{"formula": "interstitial Ge atom in organosilicate glass (SiCOH) with one methyl per three Si atoms", "case": "charge 0, mean over cells' lowest sites", "xc": "PBEsol on r²SCAN geometries", "remark": "not checked against measurements; the glass is a bond-switching model", "formation energy in the Ge-rich limit (bulk Ge reference) [eV]": 2.06, "solution energy relative to a free germanium atom [eV]": -2.09}
{"formula": "Ta5N6", "sg": "No. 193", "case": "substitutional Ga impurity at the Ta site, the lowest of the inequivalent sites", "xc": "PBEsol on r²SCAN geometries", "remark": "not checked against measurements", "heat of solution of gallium (references: bulk Ga and bulk Ta) [eV]": 2.15}
{"formula": "ZrC", "sg": "No. 225", "case": "substitutional Os impurity at the Zr site, rich limits set by the pure elements or spontaneous vacancies, ignoring other compounds", "xc": "RPBE on r²SCAN geometries", "remark": "not checked against measurements", "dissolution energy of Os from bulk Os (Zr-rich) [eV]": 3.21, "dissolution energy of Os from bulk Os (C-rich) [eV]": 2.34}
{"formula": "NiSi2", "sg": "Fm-3m", "case": "Re on Ni's site, rich limits set by the pure elements or spontaneous vacancies, ignoring other compounds", "xc": "optB86b-vdW on r²SCAN geometries", "remark": "not checked against measurements", "dissolution energy of Re from bulk Re (Ni-rich) [eV]": 0.74, "dissolution energy of Re from bulk Re (Si-rich) [eV]": -0.24}
{"formula": "CoSi2", "sg": "No. 225", "case": "Rh in an interstitial position", "xc": "PBEsol on r²SCAN geometries", "remark": "not checked against measurements; it pushes an atom of Co off its site", "Rh defect formation energy (reference: elemental bulk Rh) [eV]": -0.81}
{"formula": "TiB2", "sg": "P6/mmm", "case": "Sn on Ti's site, rich limits set by the pure elements or spontaneous vacancies, ignoring other compounds", "xc": "PBEsol on r²SCAN geometries", "remark": "not checked against measurements; may not be converged with the cell's size", "dissolution energy of Sn from bulk Sn (Ti-rich) [eV]": 7.67, "dissolution energy of Sn from bulk Sn (B-rich) [eV]": 4.28}
{"formula": "TaN", "sg": "No. 189", "case": "V_Ta–Br complex, the lowest of the inequivalent Ta sites, Br next to 6 N and 1 Ta, including the vacancy's formation, Br taken from HBr with release of H2, removed Ta referred to the pure element", "xc": "DFT (r2SCAN)", "remark": "not checked against measurements", "solution energy without ZPE correction [eV]": 7.84, "zero-point-corrected energy of solution ΔE_sol [eV]": 7.85}
{"formula": "a-Y2Si2O7", "case": "one H2 molecule, at one cell's lowest site, centred 2.44 Å from the nearest atom of the undisturbed glass, closest contact H to O 2.24 Å", "xc": "PBE0-D3(BJ) on r²SCAN+rVV10 geometries", "remark": "not checked against measurements; a learned potential made the glass", "energy of solution from the gas phase (negative if energetically favourable) [eV]": -0.14}
{"formula": "an extra Ga atom in amorphous W50Si20N30", "case": "relaxed from the largest voids, mean over sites", "xc": "RPBE on r²SCAN geometries", "remark": "not checked against measurements; a learned potential made the glass; the glass settled further at some sites", "formation energy in the Ga-rich limit (bulk Ga reference) [eV]": 0.81}
{"formula": "WC", "sg": "No. 187", "case": "substitutional Au impurity at the W site", "xc": "DFT (r2SCAN)", "remark": "not checked against measurements", "heat of solution of gold (references: bulk Au and bulk W) [eV]": 5.62}
{"formula": "V2AlC", "sg": "P63/mmc", "case": "K on Al's site", "xc": "PBEsol on r²SCAN geometries", "remark": "not checked against measurements", "heat of solution of potassium (references: bulk K and bulk Al) [eV]": 5.79}
{"formula": "V2N", "sg": "No. 162", "case": "substitutional Ga impurity at the N site, the lowest of the inequivalent sites, rich limits set by the pure elements or spontaneous vacancies, ignoring other compounds", "xc": "PBEsol on r²SCAN geometries", "remark": "not checked against measurements", "dissolution energy of Ga from bulk Ga (V-rich) [eV]": 3.68, "dissolution energy of Ga from bulk Ga (N-rich) [eV]": 7.05}
{"formula": "CoAl", "sg": "No. 221", "case": "V_Al–Br complex, Br next to 8 Co and 6 Al, including the vacancy's formation, Br taken from Br2 gas, removed Al referred to the pure element", "xc": "PBEsol on rescaled r²SCAN geometries", "remark": "not checked against measurements; run without spin, though r2SCAN would give the crystal moments", "solution energy without ZPE correction [eV]": 4.89, "E_sol incl. r2SCAN ZPE [eV]": 4.90}
{"formula": "Nb", "sg": "No. 229", "case": "substitutional Ag", "xc": "optB86b-vdW on r²SCAN geometries", "remark": "not checked against measurements", "Ag defect formation energy (reference: elemental bulk Ag) [eV]": 0.45}
{"formula": "Ni3Al", "sg": "No. 221", "case": "V_Ni–N complex, N next to 5 Ni, including the vacancy's formation, N taken from N2 gas, removed Ni referred to the pure element", "xc": "RPBE on rescaled r²SCAN geometries", "remark": "not checked against measurements; run without spin, though r2SCAN would give the crystal moments", "solution energy without ZPE correction [eV]": 1.31, "E_sol incl. r2SCAN ZPE [eV]": 1.35}
{"formula": "Nb4N3", "sg": "I4/mmm", "case": "Si on Nb's site, the lowest of the inequivalent sites", "xc": "RPBE on r²SCAN geometries", "remark": "not checked against measurements", "heat of solution of silicon (references: bulk Si and bulk Nb) [eV]": 2.90}